TASK on r²SCAN geometries predicts that Zn₂SnO₄ (P₄₁₂₂) with a 6.25% Mo fraction on the Sn sublattice (7.7×10²⁰ cm⁻³) (periodic array of neutral dopants, at the undoped r2SCAN lattice, no spin-orbit coupling) (remark: not checked against measurements) has a Mo character at the bottom of the conduction band of 2.0 % and a conduction band edge spin splitting (minority minus majority) of 0.006 eV.
LAK on r²SCAN geometries predicts that molybdenum-doped α-Ga₂O₃ (R-3c), 6.25% Ga-site substitution, 2.6×10²¹ cm⁻³ (periodic array of neutral dopants, at the undoped r2SCAN lattice, no spin-orbit coupling) (remark: not checked against measurements) has a Mo character at the bottom of the conduction band of 1.1 % and a conduction band edge spin splitting (minority minus majority) of 0.053 eV.